At the transition-state theory on r2SCAN+rVV10 level, the reaction O-Si(SiCl3)Cl2* + tBuOH → O-Si(SiCl3)Cl(OtBu)* + HCl (co-reactant's ligand exchange; following O-H* + Si2Cl6 → O-Si(SiCl3)Cl2* + HCl; the grafted Si is bonded to one O of the surface; SiCl3 = trichlorosilyl) on α-cristobalite SiO₂(101) surface with 4.9 single silanol groups/nm² (1.63 nm² cell) (remark: this method missed its lab check on barriers; a higher saddle may lie on the way) shows a lg(k/s⁻¹) for passage over the barrier from the adsorbed state at 100 °C of 3.5, a lg(k/s⁻¹) for passage over the barrier from the adsorbed state at 200 °C of 5.4, a lg(k/s⁻¹) for passage over the barrier from the adsorbed state at 300 °C of 6.6 and a lg(k/s⁻¹) for passage over the barrier from the adsorbed state at 400 °C of 7.5.